Calculated properties

- cubic ScNbRuRh (F4̄3m, No. 216), neutral ruthenium vacancy (VRu), 32-atom simulation cell: r2SCAN meta-GGA mean outward shift of the defect site's first shell of neighbours -0.048 Å, largest shift of a host atom 0.123 Å
- Zn3SSe2 (Cm), neutral S-on-Se antisite (site 3 of 4), 36-atom cell: HSE06 hybrid DFT mean outward shift of the defect site's first shell of neighbours -0.084 Å, largest shift of a host atom 0.096 Å
- hexagonal Ca₅Bi₃O₁₂ (P6̄2m, No. 189), neutral calcium on the bismuth site (CaBi), 40-atom simulation cell: r2SCAN meta-GGA mean outward shift of the defect site's first shell of neighbours 0.137 Å, largest shift of a host atom 0.161 Å
- orthorhombic Pd₅Cu₃ (Cmmm, No. 65), neutral palladium vacancy (VPd) (site 3 of 3), 32-atom simulation cell: r2SCAN meta-GGA mean outward shift of the defect site's first shell of neighbours -0.057 Å, largest shift of a host atom 0.094 Å
- Hf3Co8Cu (R3m), neutral Co vacancy (site 2 of 4), 36-atom cell: DFT (PBEsol) mean outward shift of the defect site's first shell of neighbours -0.054 Å, largest shift of a host atom 0.061 Å
- orthorhombic W₃B (Cmcm, No. 63), neutral tungsten vacancy (VW) (11-fold site), 24-atom simulation cell: r2SCAN meta-GGA mean outward shift of the defect site's first shell of neighbours -0.054 Å, largest shift of a host atom 0.111 Å
- orthorhombic ordered Sn₀.₃₇₅Si₀.₁₂₅Ge₀.₅ (Amm2, No. 38), neutral tin vacancy (VSn) (next to 2 Ge, 1 Si and 1 Sn), 32-atom simulation cell: r2SCAN meta-GGA (remark: doubtful: a label or description may not fit the structure that was computed) mean outward shift of the defect site's first shell of neighbours -0.631 Å, largest shift of a host atom 2.233 Å
- HfTaB4 (P6/mmm), neutral Hf-on-Ta antisite, 54-atom cell: r2SCAN meta-GGA mean outward shift of the defect site's first shell of neighbours 0.010 Å, largest shift of a host atom 0.011 Å
- RhIn5 (I4/mcm), neutral In vacancy (9-fold site), 24-atom cell: r2SCAN meta-GGA mean outward shift of the defect site's first shell of neighbours -0.164 Å, largest shift of a host atom 1.430 Å
- rhombohedral HfWTi₃C₅ (R3m, No. 160), neutral titanium on the tungsten site (TiW), 40-atom simulation cell: r2SCAN meta-GGA mean outward shift of the defect site's first shell of neighbours 0.001 Å, largest shift of a host atom 0.015 Å
- tetragonal RuIr₆Ga (P4/mmm, No. 123), neutral ruthenium vacancy (VRu), 32-atom simulation cell: r2SCAN meta-GGA mean outward shift of the defect site's first shell of neighbours -0.020 Å, largest shift of a host atom 0.048 Å
- orthorhombic IrGaS (Pmn2₁, No. 31), neutral sulfur vacancy (VS), 24-atom simulation cell: r2SCAN meta-GGA mean outward shift of the defect site's first shell of neighbours 0.068 Å, largest shift of a host atom 0.261 Å
- Hg5O4Cl2 (Ibam), neutral Hg vacancy (site 1 of 3), 44-atom cell: r2SCAN meta-GGA mean outward shift of the defect site's first shell of neighbours 0.158 Å, largest shift of a host atom 0.219 Å
- rhombohedral Zn₇S₅SeTe (R3m, No. 160), neutral selenium on the sulfur site (SeS) (site 1 of 5), 42-atom simulation cell: r2SCAN meta-GGA mean outward shift of the defect site's first shell of neighbours 0.087 Å, largest shift of a host atom 0.089 Å
- PbCd5S2Se4 (Cm), neutral S vacancy (3-fold site), 36-atom cell: HSE06 hybrid DFT mean outward shift of the defect site's first shell of neighbours -0.443 Å, largest shift of a host atom 0.866 Å
- monoclinic ordered ZnS₀.₅Te₀.₅ (Cm, No. 8), neutral zinc vacancy (VZn) (site 5 of 6), 36-atom simulation cell: DFT (PBEsol) mean outward shift of the defect site's first shell of neighbours 0.091 Å, largest shift of a host atom 0.205 Å
- monoclinic Co₅Ni₃Si₄ (Pm, No. 6), neutral nickel vacancy (VNi) (site 2 of 3), 24-atom simulation cell: r2SCAN meta-GGA mean outward shift of the defect site's first shell of neighbours -0.040 Å, largest shift of a host atom 0.305 Å
- tetragonal Hf₅Fe₂Au (I4/mcm, No. 140), neutral iron vacancy (VFe), 32-atom simulation cell: r2SCAN meta-GGA mean outward shift of the defect site's first shell of neighbours 0.052 Å, largest shift of a host atom 0.116 Å
- trigonal ScIn₄GaN₆ (P3, No. 143), neutral indium vacancy (VIn) (site 1 of 2), 36-atom simulation cell: HSE06 hybrid DFT mean outward shift of the defect site's first shell of neighbours 0.183 Å, largest shift of a host atom 0.278 Å
- tetragonal BiSO (I4/mmm, No. 139), neutral oxygen vacancy (VO), 30-atom simulation cell: r2SCAN meta-GGA mean outward shift of the defect site's first shell of neighbours -0.006 Å, largest shift of a host atom 0.058 Å
- orthorhombic HfSn₂SiO₈ (Immm, No. 71), neutral hafnium on the tin site (HfSn), 24-atom simulation cell: r2SCAN meta-GGA mean outward shift of the defect site's first shell of neighbours 0.004 Å, largest shift of a host atom 0.030 Å
- InGa6P3Sb4 (Cm), neutral Ga-on-Sb antisite (site 3 of 4), 42-atom cell: r2SCAN meta-GGA mean outward shift of the defect site's first shell of neighbours -0.164 Å, largest shift of a host atom 0.180 Å
- rhombohedral Ta₂NbWC₃ (R3m, No. 160), neutral tantalum on the tungsten site (TaW), 28-atom simulation cell: r2SCAN meta-GGA mean outward shift of the defect site's first shell of neighbours 0.022 Å, largest shift of a host atom 0.024 Å
- orthorhombic indium(III) arsenate (Cmcm, No. 63), neutral indium vacancy (VIn), 36-atom simulation cell: r2SCAN meta-GGA mean outward shift of the defect site's first shell of neighbours 0.130 Å, largest shift of a host atom 0.263 Å
- rhombohedral ordered MoSe₁.₅Te₀.₅ (R3m, No. 160), neutral tellurium vacancy (VTe), 24-atom simulation cell: r2SCAN+rVV10 mean outward shift of the defect site's first shell of neighbours -0.078 Å, largest shift of a host atom 0.097 Å
- tetragonal LaIr₂GaGe (P4/nmm, No. 129), neutral gallium on the germanium site (GaGe), 30-atom simulation cell: r2SCAN meta-GGA mean outward shift of the defect site's first shell of neighbours 0.023 Å, largest shift of a host atom 0.070 Å
- tetragonal Mg₂Ir₂Ga (P4/mbm, No. 127), neutral magnesium vacancy (VMg), 40-atom simulation cell: r2SCAN meta-GGA mean outward shift of the defect site's first shell of neighbours -0.018 Å, largest shift of a host atom 0.182 Å
- orthorhombic Cd₃ZnS₂Se₂ (Amm2, No. 38), neutral sulfur vacancy (VS) (4-fold site), 32-atom simulation cell: DFT (PBEsol) mean outward shift of the defect site's first shell of neighbours -0.452 Å, largest shift of a host atom 0.940 Å
- monoclinic Cs₂PbSn₂Te₄ (C2/m, No. 12), neutral tin on the tellurium site (SnTe) (5-fold site), 27-atom simulation cell: HSE06 hybrid DFT mean outward shift of the defect site's first shell of neighbours -0.029 Å, largest shift of a host atom 0.084 Å
- tetragonal indium(III) phosphate (I4̄, No. 82), neutral phosphorus on the indium site (PIn), 30-atom simulation cell: r2SCAN meta-GGA mean outward shift of the defect site's first shell of neighbours -0.142 Å, largest shift of a host atom 1.527 Å
- tetragonal Ti₄Al₅ (I4/mmm, No. 139), neutral titanium on the aluminum site (TiAl) (next to 8 Al and 4 Ti), 27-atom simulation cell: r2SCAN meta-GGA mean outward shift of the defect site's first shell of neighbours -0.013 Å, largest shift of a host atom 0.027 Å
- tetragonal Rb₂CrF₅ (P4/mmm, No. 123), neutral chromium vacancy (VCr), 32-atom simulation cell: r2SCAN meta-GGA mean outward shift of the defect site's first shell of neighbours 0.446 Å, largest shift of a host atom 0.624 Å